Computed values

We ran WC on CaCdPb (space group P-62m) and found that its theoretical VBM–CBM gap is 0.00 eV.